DFT results

formula & system & method & remark & C_Q(⁷¹Ga) [MHz] & EFG asymmetry parameter η \\
\hline
low-density amorphous structure of InGaZnO₄ at 5.24 grams per cubic centimetre & Ga atom (bonded to 4 O; 3.36 Å from the defect) at interstitial H (charge -1; as H on metal; nearest metals Zn at 1.6 Å, Zn at 1.8 Å, Zn at 3.3 Å, Ga at 3.4 Å and Ga at 3.7 Å) & r²SCAN & such values missed their lab check; a learned potential made the glass; usually not the lowest form at this charge & 9.0 & 0.78 \\